Relaxed structures from a DFT study of CH3 adsorbed on Al-terminated Al3Ta(110) precovered with 17.2 F per nm²

They can include metastable forms and reference structures, such as a clean host or a free molecule. Learned potentials proposed many of the starting structures, and made any amorphous part.

A slab (Al66CF24H3Ta18), relaxed in rev-vdW-DF2 with the first 48 atoms held:
112
Lattice="10.8783 0 0 -2.7196 12.8247 0 0 0 25" pbc="T T F"
Al 1.36 2.138 6
Al 4.079 2.138 6
Al 6.799 2.138 6
Al 9.518 2.138 6
Al -1.36 6.412 6
Al 1.36 6.412 6
Al 4.079 6.412 6
Al 6.799 6.412 6
Al -1.36 10.687 6
Al 1.36 10.687 6
Al 4.079 10.687 6
Al 6.799 10.687 6
Al 0 0 7.36
Ta 2.72 0 7.36
Al 5.439 0 7.36
Ta 8.159 0 7.36
Ta 0 4.275 7.36
Al 2.72 4.275 7.36
Ta 5.439 4.275 7.36
Al 8.159 4.275 7.36
Al 0 8.55 7.36
Ta 2.72 8.55 7.36
Al 5.439 8.55 7.36
Ta 8.159 8.55 7.36
Al 1.36 2.138 8.72
Al 4.079 2.138 8.72
Al 6.799 2.138 8.72
Al 9.518 2.138 8.72
Al -1.36 6.412 8.72
Al 1.36 6.412 8.72
Al 4.079 6.412 8.72
Al 6.799 6.412 8.72
Al -1.36 10.687 8.72
Al 1.36 10.687 8.72
Al 4.079 10.687 8.72
Al 6.799 10.687 8.72
Ta 0 0 10.079
Al 2.72 0 10.079
Ta 5.439 0 10.079
Al 8.159 0 10.079
Al 0 4.275 10.079
Ta 2.72 4.275 10.079
Al 5.439 4.275 10.079
Ta 8.159 4.275 10.079
Ta 0 8.55 10.079
Al 2.72 8.55 10.079
Ta 5.439 8.55 10.079
Al 8.159 8.55 10.079
Al 9.498 2.086 11.406
Al 1.379 6.407 11.433
Al 4.07 6.425 11.434
Al 6.806 10.699 11.426
Al 1.367 2.148 11.492
Al 6.814 2.114 11.488
Al -1.321 6.449 11.46
Al 6.759 6.455 11.483
Al 4.083 10.637 11.514
Al -1.388 10.702 11.498
Al 1.31 10.656 11.505
Al 4.131 2.111 11.571
Ta 5.533 4.3 12.703
Ta 2.699 8.478 12.733
Ta 8.175 8.598 12.685
Ta -0.032 12.814 12.719
Al 10.819 0.123 12.85
Ta 0.069 4.285 12.779
Ta 5.412 12.766 12.768
Al 8.066 4.506 12.939
Al -0.037 8.498 12.858
Al 5.411 8.629 12.853
Al 2.683 12.519 12.923
Al 2.705 4.081 12.953
F 9.256 3.197 13.521
Al 6.959 10.576 14.129
Al 6.583 2.083 14.174
F 4.035 5.025 14.175
F 9.252 5.371 14.241
Al 1.268 6.516 14.192
F 7.631 7.287 14.397
F -0.538 11.378 14.37
F 2.806 3.029 14.463
Al 3.925 6.889 14.526
Al 1.376 1.825 14.673
F 0.457 3.402 14.732
F 2.395 9.825 14.688
Al -1.337 9.86 14.946
Al 9.061 1.018 15.027
Al 3.791 0.569 15.133
Al 4.706 11.705 15.127
Al 6.481 5.141 15.347
Al 9.077 6.857 15.302
F 5.279 1.526 15.484
F 7.912 2.343 15.532
F 5.677 10.216 15.471
F 2.528 6.37 15.61
F -0.052 6.614 15.596
F 5.339 6.584 15.615
F 8.172 10.869 15.585
F -0.196 1.295 15.714
F 0.132 9.757 16.02
F 2.428 1.314 16.123
F 9.017 8.39 16.159
F 7.963 5.812 16.28
Al 1.877 10.317 16.303
F 3.489 11.36 16.327
F 1.203 12.035 16.304
F 5.709 12.741 16.33
F 5.871 4.106 16.508
H 1.708 8.317 17.895
H 3.351 9.002 17.93
C 2.281 9.255 17.874
H 2.04 9.803 18.799

A slab (Al66CF24H3Ta18), relaxed in rev-vdW-DF2 with the first 48 atoms held:
112
Lattice="10.8783 0 0 -2.7196 12.8247 0 0 0 25" pbc="T T F"
Al 1.36 2.138 6
Al 4.079 2.138 6
Al 6.799 2.138 6
Al 9.518 2.138 6
Al -1.36 6.412 6
Al 1.36 6.412 6
Al 4.079 6.412 6
Al 6.799 6.412 6
Al -1.36 10.687 6
Al 1.36 10.687 6
Al 4.079 10.687 6
Al 6.799 10.687 6
Al 0 0 7.36
Ta 2.72 0 7.36
Al 5.439 0 7.36
Ta 8.159 0 7.36
Ta 0 4.275 7.36
Al 2.72 4.275 7.36
Ta 5.439 4.275 7.36
Al 8.159 4.275 7.36
Al 0 8.55 7.36
Ta 2.72 8.55 7.36
Al 5.439 8.55 7.36
Ta 8.159 8.55 7.36
Al 1.36 2.138 8.72
Al 4.079 2.138 8.72
Al 6.799 2.138 8.72
Al 9.518 2.138 8.72
Al -1.36 6.412 8.72
Al 1.36 6.412 8.72
Al 4.079 6.412 8.72
Al 6.799 6.412 8.72
Al -1.36 10.687 8.72
Al 1.36 10.687 8.72
Al 4.079 10.687 8.72
Al 6.799 10.687 8.72
Ta 0 0 10.079
Al 2.72 0 10.079
Ta 5.439 0 10.079
Al 8.159 0 10.079
Al 0 4.275 10.079
Ta 2.72 4.275 10.079
Al 5.439 4.275 10.079
Ta 8.159 4.275 10.079
Ta 0 8.55 10.079
Al 2.72 8.55 10.079
Ta 5.439 8.55 10.079
Al 8.159 8.55 10.079
Al 1.355 2.106 11.45
Al 6.759 6.424 11.422
Al 4.061 10.71 11.359
Al 4.087 2.146 11.529
Al 9.472 2.109 11.451
Al 4.026 6.459 11.492
Al -1.345 10.691 11.501
Al 6.82 10.65 11.502
Al 1.39 10.776 11.524
Al 6.782 2.156 11.639
Al -1.352 6.374 11.56
Al 1.344 6.39 11.64
Ta 2.735 0.055 12.676
Ta 0.024 4.154 12.722
Ta 8.265 8.514 12.704
Ta 2.765 8.631 12.67
Ta 5.438 12.725 12.657
Al 10.731 0.08 12.802
Ta 5.329 4.428 12.761
Al 7.94 4.391 12.835
Al 5.362 8.583 12.797
Al 2.684 4.029 12.937
Al 0.029 8.627 12.917
Al 5.453 0.16 13.016
Al 4.04 10.707 14.018
F 9.089 3.869 14.091
F 6.564 8.32 14.11
F -1.654 12.689 14.11
Al 3.748 6.14 14.406
F 1.046 9.582 14.414
F 2.915 7.72 14.584
Al 8.586 1.352 14.82
F 5.564 1.014 14.883
Al 0.82 2.688 14.906
Al -1.839 9.843 14.874
Al 6.321 11.584 14.916
Al 5.785 2.988 15.04
Al 6.291 5.628 14.966
Al 9.349 7.084 14.961
F 0.408 7.197 15.003
Al 0.751 5.371 15.106
Al 3.646 0.984 15.157
F 2.833 11.01 15.372
F 10.168 1.959 15.523
F 5.207 10.314 15.49
F 2.469 5.632 15.647
F 7.688 6.499 15.6
F 1.974 1.599 15.742
F 7.434 2.378 15.711
F 4.977 6.649 15.692
F -0.61 10.848 15.671
F 7.743 10.801 15.69
F -0.94 5.623 15.897
F 4.276 2.509 16.015
Al 1.189 10.631 15.982
F -1.639 8.498 16.142
F 8.764 0.017 16.18
F 0.854 3.896 16.257
F 6.156 4.377 16.27
F 1.076 12.479 16.367
H 2.036 8.677 17.343
C 1.397 9.547 17.566
H 0.44 9.167 17.951
H 1.885 10.105 18.379

A slab (Al66CF24H3Ta18), relaxed in rev-vdW-DF2 with the first 48 atoms held:
112
Lattice="10.8783 0 0 -2.7196 12.8247 0 0 0 25" pbc="T T F"
Al 1.36 2.138 6
Al 4.079 2.138 6
Al 6.799 2.138 6
Al 9.518 2.138 6
Al -1.36 6.412 6
Al 1.36 6.412 6
Al 4.079 6.412 6
Al 6.799 6.412 6
Al -1.36 10.687 6
Al 1.36 10.687 6
Al 4.079 10.687 6
Al 6.799 10.687 6
Al 0 0 7.36
Ta 2.72 0 7.36
Al 5.439 0 7.36
Ta 8.159 0 7.36
Ta 0 4.275 7.36
Al 2.72 4.275 7.36
Ta 5.439 4.275 7.36
Al 8.159 4.275 7.36
Al 0 8.55 7.36
Ta 2.72 8.55 7.36
Al 5.439 8.55 7.36
Ta 8.159 8.55 7.36
Al 1.36 2.138 8.72
Al 4.079 2.138 8.72
Al 6.799 2.138 8.72
Al 9.518 2.138 8.72
Al -1.36 6.412 8.72
Al 1.36 6.412 8.72
Al 4.079 6.412 8.72
Al 6.799 6.412 8.72
Al -1.36 10.687 8.72
Al 1.36 10.687 8.72
Al 4.079 10.687 8.72
Al 6.799 10.687 8.72
Ta 0 0 10.079
Al 2.72 0 10.079
Ta 5.439 0 10.079
Al 8.159 0 10.079
Al 0 4.275 10.079
Ta 2.72 4.275 10.079
Al 5.439 4.275 10.079
Ta 8.159 4.275 10.079
Ta 0 8.55 10.079
Al 2.72 8.55 10.079
Ta 5.439 8.55 10.079
Al 8.159 8.55 10.079
Al 6.759 6.424 11.422
Al 4.06 10.709 11.359
Al 1.354 2.105 11.45
Al 4.087 2.146 11.53
Al 9.473 2.108 11.453
Al 4.026 6.459 11.492
Al 6.819 10.65 11.501
Al -1.344 10.691 11.501
Al 1.39 10.776 11.524
Al 6.782 2.155 11.639
Al -1.352 6.374 11.56
Al 1.345 6.39 11.639
Ta 2.735 0.054 12.676
Ta 0.024 4.155 12.722
Ta 8.265 8.514 12.704
Ta 2.765 8.63 12.67
Ta 5.437 12.724 12.657
Al 10.731 0.072 12.801
Ta 5.329 4.428 12.761
Al 7.94 4.391 12.835
Al 5.362 8.583 12.797
Al 2.684 4.03 12.937
Al 0.029 8.627 12.917
Al 5.453 0.159 13.016
Al 4.039 10.706 14.019
F 9.089 3.871 14.092
F 6.564 8.32 14.11
F -1.654 12.692 14.111
Al 3.747 6.14 14.406
F 1.043 9.583 14.414
F 2.916 7.721 14.584
Al 8.586 1.351 14.82
F 5.565 1.014 14.883
Al 0.821 2.688 14.905
Al -1.839 9.843 14.874
Al 6.32 11.583 14.917
Al 5.787 2.988 15.04
Al 6.292 5.628 14.966
Al 9.35 7.085 14.96
F 0.409 7.197 14.997
Al 0.751 5.371 15.105
Al 3.648 0.985 15.156
F 2.831 11.008 15.373
F 10.169 1.958 15.521
F 5.207 10.314 15.491
F 2.468 5.633 15.648
F 7.689 6.499 15.6
F 1.975 1.6 15.741
F 7.435 2.378 15.711
F 4.978 6.649 15.692
F 7.742 10.799 15.691
F -0.611 10.851 15.669
F -0.937 5.626 15.899
F 4.276 2.51 16.014
Al 1.187 10.633 15.982
F -1.635 8.499 16.142
F 8.764 0.017 16.181
F 0.854 3.895 16.256
F 6.158 4.378 16.269
F 1.077 12.48 16.367
H 1.917 8.615 17.319
C 1.39 9.55 17.568
H 0.428 9.278 18.026
H 1.991 10.064 18.334

A slab (Al66CF24H3Ta18), relaxed in rev-vdW-DF2 with the first 48 atoms held:
112
Lattice="10.8783 0 0 -2.7196 12.8247 0 0 0 25" pbc="T T F"
Al 1.36 2.138 6
Al 4.079 2.138 6
Al 6.799 2.138 6
Al 9.518 2.138 6
Al -1.36 6.412 6
Al 1.36 6.412 6
Al 4.079 6.412 6
Al 6.799 6.412 6
Al -1.36 10.687 6
Al 1.36 10.687 6
Al 4.079 10.687 6
Al 6.799 10.687 6
Al 0 0 7.36
Ta 2.72 0 7.36
Al 5.439 0 7.36
Ta 8.159 0 7.36
Ta 0 4.275 7.36
Al 2.72 4.275 7.36
Ta 5.439 4.275 7.36
Al 8.159 4.275 7.36
Al 0 8.55 7.36
Ta 2.72 8.55 7.36
Al 5.439 8.55 7.36
Ta 8.159 8.55 7.36
Al 1.36 2.138 8.72
Al 4.079 2.138 8.72
Al 6.799 2.138 8.72
Al 9.518 2.138 8.72
Al -1.36 6.412 8.72
Al 1.36 6.412 8.72
Al 4.079 6.412 8.72
Al 6.799 6.412 8.72
Al -1.36 10.687 8.72
Al 1.36 10.687 8.72
Al 4.079 10.687 8.72
Al 6.799 10.687 8.72
Ta 0 0 10.079
Al 2.72 0 10.079
Ta 5.439 0 10.079
Al 8.159 0 10.079
Al 0 4.275 10.079
Ta 2.72 4.275 10.079
Al 5.439 4.275 10.079
Ta 8.159 4.275 10.079
Ta 0 8.55 10.079
Al 2.72 8.55 10.079
Ta 5.439 8.55 10.079
Al 8.159 8.55 10.079
Al 1.356 2.106 11.449
Al 9.472 2.109 11.449
Al 6.76 6.423 11.422
Al 4.061 10.709 11.358
Al 4.087 2.147 11.53
Al 4.026 6.46 11.492
Al -1.344 10.692 11.502
Al 6.82 10.651 11.502
Al 1.39 10.777 11.525
Al 6.782 2.156 11.639
Al 1.344 6.39 11.639
Al 9.525 6.373 11.563
Ta 2.735 0.056 12.677
Ta 0.024 4.152 12.721
Ta 8.264 8.516 12.702
Ta 2.765 8.631 12.67
Ta 5.438 12.725 12.657
Al 10.73 0.086 12.802
Ta 5.329 4.429 12.761
Al 7.94 4.388 12.836
Al 5.363 8.584 12.796
Al 2.683 4.029 12.936
Al 0.028 8.621 12.918
Al 5.453 0.159 13.016
Al 4.041 10.707 14.018
F 9.088 3.865 14.093
F 6.564 8.321 14.11
F -1.655 12.693 14.11
Al 3.746 6.143 14.406
F 1.047 9.582 14.408
F 2.917 7.724 14.586
Al 8.587 1.353 14.821
F 5.565 1.015 14.884
Al 0.821 2.688 14.906
Al -1.839 9.844 14.869
Al 6.322 11.584 14.915
Al 5.786 2.988 15.039
Al 6.291 5.629 14.964
Al 9.348 7.086 14.955
F 0.407 7.199 14.986
Al 0.749 5.372 15.101
Al 3.648 0.984 15.156
F 2.834 11.008 15.371
F 10.171 1.956 15.524
F 5.209 10.314 15.489
F 2.466 5.636 15.645
F 7.689 6.5 15.597
F 1.976 1.6 15.742
F 7.435 2.378 15.711
F 4.977 6.649 15.692
F -0.608 10.85 15.663
F 7.745 10.802 15.688
F -0.936 5.63 15.898
F 4.276 2.509 16.015
Al 1.189 10.632 15.978
F -1.636 8.5 16.137
F 8.762 0.017 16.18
F 0.854 3.897 16.255
F 6.157 4.378 16.268
F 1.078 12.478 16.367
H 1.942 8.614 17.297
C 1.392 9.535 17.554
H 0.43 9.234 17.994
H 1.972 10.047 18.337

A slab (Al66F24Ta18), relaxed in rev-vdW-DF2 with the first 48 atoms held:
108
Lattice="10.8783 0 0 -2.7196 12.8247 0 0 0 25" pbc="T T F"
Al 1.36 2.138 6
Al 4.079 2.138 6
Al 6.799 2.138 6
Al 9.518 2.138 6
Al -1.36 6.412 6
Al 1.36 6.412 6
Al 4.079 6.412 6
Al 6.799 6.412 6
Al -1.36 10.687 6
Al 1.36 10.687 6
Al 4.079 10.687 6
Al 6.799 10.687 6
Al 0 0 7.36
Ta 2.72 0 7.36
Al 5.439 0 7.36
Ta 8.159 0 7.36
Ta 0 4.275 7.36
Al 2.72 4.275 7.36
Ta 5.439 4.275 7.36
Al 8.159 4.275 7.36
Al 0 8.55 7.36
Ta 2.72 8.55 7.36
Al 5.439 8.55 7.36
Ta 8.159 8.55 7.36
Al 1.36 2.138 8.72
Al 4.079 2.138 8.72
Al 6.799 2.138 8.72
Al 9.518 2.138 8.72
Al -1.36 6.412 8.72
Al 1.36 6.412 8.72
Al 4.079 6.412 8.72
Al 6.799 6.412 8.72
Al -1.36 10.687 8.72
Al 1.36 10.687 8.72
Al 4.079 10.687 8.72
Al 6.799 10.687 8.72
Ta 0 0 10.079
Al 2.72 0 10.079
Ta 5.439 0 10.079
Al 8.159 0 10.079
Al 0 4.275 10.079
Ta 2.72 4.275 10.079
Al 5.439 4.275 10.079
Ta 8.159 4.275 10.079
Ta 0 8.55 10.079
Al 2.72 8.55 10.079
Ta 5.439 8.55 10.079
Al 8.159 8.55 10.079
Al 1.343 2.123 11.435
Al 6.74 6.429 11.409
Al 4.057 10.713 11.368
Al 9.457 2.12 11.461
Al 4.088 2.162 11.55
Al 9.501 6.356 11.497
Al 4.026 6.471 11.489
Al -1.332 10.641 11.55
Al 1.368 10.745 11.469
Al 6.826 10.656 11.512
Al 1.362 6.364 11.598
Al 6.783 2.186 11.654
Ta 2.757 8.639 12.638
Ta 2.74 0.026 12.678
Ta 0.005 4.16 12.709
Ta 8.232 8.47 12.712
Ta 5.431 12.726 12.668
Al 10.721 0.132 12.811
Ta 5.324 4.458 12.758
Al 5.347 8.594 12.793
Al 7.925 4.454 12.851
Al 5.474 0.197 13.001
Al 2.681 4.005 12.957
Al -0.002 8.303 12.956
Al 4.027 10.712 14.044
F 9.071 3.99 14.122
F 6.515 8.321 14.13
F 1.082 9.461 14.072
F -1.696 12.708 14.13
Al 3.708 6.18 14.381
F 2.91 7.766 14.584
Al 1.041 11.316 14.694
F 5.483 1.149 14.781
F 0.343 7.272 14.758
Al -1.819 9.837 14.843
Al 8.524 1.327 14.853
Al 0.692 2.737 14.91
Al 6.334 11.577 14.917
Al 3.521 1.225 15.049
Al 5.774 3.045 15.036
Al 6.24 5.661 14.984
Al 9.193 7.121 14.998
Al 0.704 5.413 15.052
F 2.666 10.863 15.328
F 5.172 10.351 15.519
F 10.066 2.005 15.568
F 2.392 5.695 15.616
F -0.428 10.681 15.583
F 7.382 2.375 15.73
F 7.616 6.505 15.713
F 4.914 6.654 15.708
F 7.794 10.828 15.673
F 1.878 1.701 15.752
F -0.903 5.787 15.943
F 4.222 2.635 15.989
F 1.007 12.632 16.126
F 0.753 3.966 16.238
F -1.677 8.525 16.166
F 6.035 12.822 16.195
F 6.136 4.401 16.283
